First-principles data

| crystal | space group | system | method | remark | result |
|---|---|---|---|---|---|
| GaIrRuCr (110) | F-43m, cubic | t_film = 6.3 Å | DFT (LDA) | not the ground state | density of states within about 0.2 eV of the Fermi level 1.250 states/eV per atom; spin polarisation near the Fermi level 37.92 %; largest spin moment on one atom 2.390 μB |
| Al2Pd4Mg3 (0001) | P-3m1, trigonal | t_film = 8.4 Å | HSE03 | - | density of states within about 0.2 eV of the Fermi level 0.300 states/eV per atom |
| SnCd2SiP4 (100) | I-4, tetragonal | t_film = 8.6 Å | DFT-HSE06 | - | ionization energy 5.36 eV |
| La2Cd2PSbO2 | P4mm | neutral Cd-on-Sb antisite, 32-atom cell, from the pure elements | N12 | doubtful | formation energy 1.59 eV |
| ZrAl2PbO6 | P-3m1, trigonal | - | DFT-r2SCAN | - | volume 12.2 Å³ per atom |
| SnZnKCs | Ama2, orthorhombic | neutral vacant Zn site (VZn), 32 atoms/cell | GW (G0W0 from r²SCAN) | - | theoretical widest gap near the Fermi level 0.545 eV; theoretical gap between filled and empty levels 0.545 eV |
| Cu3La2Ca | P4/mmm, tetragonal | - | rMS-RPBEl | - | density of states within about 0.4 eV of the Fermi level 0.812 states/eV per atom |
| GdNbO4 | C2/c | Ru substituting for Nb, 1 in 4 | DFT-PBEsol | - | lattice constant a 6.988 Å; lattice constant b 11.03 Å; lattice constant c 5.047 Å; change in volume per atom -0.759 % |
| WTi2SiC4 | P3m1 | (11-20) surface, 4.8 Å film | SOGGA | - | electron affinity 3.84 eV |
| LiCaSb | Pnma | - | DFT (LDA) | - | volume 22.7 Å³ per atom |
| Al5As2P2Sb | Imm2, orthorhombic | - | GFN1-xTB (tight binding) | - | longitudinal speed of sound in a polycrystal 5.560 km/s; transverse speed of sound in a polycrystal 2.915 km/s; elastic Debye temperature 346.5 K |
| MgC2 (magnesium acetylide) | P4_2/mnm, tetragonal | Au replacing Mg (AuMg), 6.25% Au substitution | RS-DDH | doubtful | theoretical widest gap near the Fermi level 2.241 eV |
| Ag2Au4Pd5 (100) | P-1, triclinic | t_film = 4.8 Å | DFT-HSE06 | doubtful | density of states within about 0.2 eV of the Fermi level 0.441 states/eV per atom |
| Al3Ir2Ca2 | C2/m, monoclinic | neutral antisite Ir on the Al sublattice (IrAl) (next to 3 Al and 3 Ir), 28-atom simulation cell, with respect to the elemental phases | DFT-r2SCAN | - | formation energy 1.37 eV |
| Pd2Ca4N (100) | I4/mmm, tetragonal | t_film = 4.7 Å | DFT-PBEsol | - | surface energy 0.64 J/m² |
| Zn3BeSe4 (11-20) | R3m, rhombohedral | t_film = 9.7 Å | WC | doubtful: it includes the strain energy of another functional's geometry | surface energy 0.38 J/m² |
| Nb3TiC2As2 (11-20) | P3m1, trigonal | t_film = 8.2 Å | r²SCAN+rVV10 | - | density of states within about 0.2 eV of the Fermi level 0.518 states/eV per atom |
| Sc5Si3 | P6_3/mcm, hexagonal | Ti replacing Sc (TiSc) (8-fold site), substitution level 1/30 | PET-MAD-S 1.6 (machine-learned potential) | - | substitution energy 0.32 eV |
| MnRbSe2 (100) | I-4m2, tetragonal | t_film = 5.9 Å | DFT-PBEsol | doubtful | work function 3.60 eV |
| Ir3CoSi2 | Pmc21 | (110) surface, 6.9 Å film | PBEsol+DMFT | - | theoretical band gap 0.00 eV |
| GaIrSc | Pnma, orthorhombic | - | r²SCAN+SOC | - | theoretical band gap 0.00 eV |
| CsCl-type RuSi | Pm-3m | Ir substituting for Ru, 1 in 16 | DFT-r2SCAN | - | lattice constant a 2.918 Å; mean distance from the doped site to its 8 nearest neighbours 2.558 Å; change in volume per atom 0.484 % |
| CoAuS2 (10-10) | R-3m, rhombohedral | t_film = 4.8 Å | DFT-r2SCAN | doubtful | mean distance to the nearest neighbour 2.238 Å; distance between the film's outermost nuclei 4.722 Å; shortest distance between two atoms 2.170 Å |
| Ti2MgCaO6 | R3, rhombohedral | Ag replacing Mg (AgMg), substitution level 1/4 | DFT (LDA) | doubtful | net spin moment of the cell 0.000 μB; largest spin moment on one atom 0.000 μB |